monoclinic Y2HfZn3 in C2/m | HSE06 | mean atomic volume: 21.2 Å³ per atom
cubic NaRa2O6Br in Fm-3m, -1.5% isotropic strain within the (001) plane | optB88-vdW | calculated band gap: 0.41 eV
L12 AuAg3 in Pm-3m | r²SCAN (remark: without LO-TO splitting) | highest Γ-point phonon frequency: 159 cm^-1
tetragonal VFePtPd in I-4m2 | PET-OMat-S (machine-learned potential) | arithmetic mean of the Voigt and Reuss shear moduli: 74.61 GPa | VRH Young's modulus: 191.3 GPa | second-order elastic constant C11: 204.3 GPa | second-order elastic constant C12: 144.0 GPa | second-order elastic constant C13: 105.0 GPa | second-order elastic constant C33: 203.0 GPa
orthorhombic Ba2SrCdS4 in Cmmm | PET-OMat-S (machine-learned potential) | formation energy from the elements: -1.59 eV atom⁻¹
rhombohedral Sc3Ga2Al2N7 in R-3m | PBEsol | formation energy from the elements: -1.27 eV atom⁻¹
trigonal Ca2GeTe3 in P-3m1 | HSE06 | calculated band gap: 2.13 eV
trigonal HfSSe in P3m1, -2% isotropic strain within the (0001) plane | HSE12s | calculated min. direct gap: 1.742 eV
Cd3ZnS2Te2 in P3m1, at 6 GPa | PET-MAD-S 1.6 (machine-learned potential) (remark: without LO-TO splitting) | highest Γ-point phonon frequency: 339 cm^-1
YSc2In2N5 in Cm, +4.5% biaxial strain in the (001) plane | DD-PBE0 | calculated min. direct gap: 2.166 eV
hexagonal MgSn5 in P-62m | HSE06 | mean atomic volume: 25.9 Å³ per atom
Cu2GaAlSeS3 in P1 | RS-DDH | calculated band gap: 2.35 eV
orthorhombic MgAs2 in Pna2_1 | PBEsol | average ε∞: 9.390 | direction-averaged n(0): 3.064
monoclinic ZrTaS4 in Cm | LDA | electronic density of states near the Fermi level (within about 0.2 eV): 0.858 states/eV per atom
Ba2ZnCd in P4/mmm | vdW-DF2 | mean atomic volume: 37.6 Å³ per atom
cubic Nb2MoRu in Fm-3m | MVS | electronic density of states near the Fermi level (within about 0.2 eV): 0.475 states/eV per atom | average vF: 3.950 10⁵ m/s